Computed values

PBEsol predicts that MoGe(001) surface in #198 (7.4 Å thick film) has a mean nearest-neighbour distance of 2.509 Å, a height difference between the highest and lowest nuclei in the film of 6.109 Å and a shortest interatomic distance of 2.469 Å. PBEsol gives Cu(110) surface in #225 (6.3 Å thick film) a mean nearest-neighbour distance of 2.456 Å, a height difference between the highest and lowest nuclei in the film of 4.888 Å and a shortest interatomic distance of 2.444 Å. PBE gives the (10-11) surface of PdNi in R-3m (4.6 Å film) a mean nearest-neighbour distance of 2.489 Å, a height difference between the highest and lowest nuclei in the film of 3.772 Å and a shortest interatomic distance of 2.415 Å. PBEsol predicts that ordered In0.8Al0.2P(11-20) surface in #160 (4.1 Å thick film) has a mean nearest-neighbour distance of 2.430 Å, a height difference between the highest and lowest nuclei in the film of 2.622 Å and a shortest interatomic distance of 2.298 Å. PBEsol gives ordered Ga0.5Al1.5O3(11-20) surface in #148 (7.3 Å thick film) a mean nearest-neighbour distance of 1.811 Å, a height difference between the highest and lowest nuclei in the film of 6.684 Å and a shortest interatomic distance of 1.703 Å. PBE gives the (10-10) surface of CoZn in P6/mmm (11.3 Å film) a mean nearest-neighbour distance of 2.445 Å, a height difference between the highest and lowest nuclei in the film of 9.489 Å and a shortest interatomic distance of 2.392 Å. PBE predicts that YLuSe2F2(11-20) surface in #166 (8.1 Å thick film) has a mean nearest-neighbour distance of 2.448 Å, a height difference between the highest and lowest nuclei in the film of 6.503 Å and a shortest interatomic distance of 2.187 Å. PBE gives YSc4N5(100) surface in #12 (9.4 Å thick film) a mean nearest-neighbour distance of 2.104 Å, a height difference between the highest and lowest nuclei in the film of 7.893 Å and a shortest interatomic distance of 2.019 Å.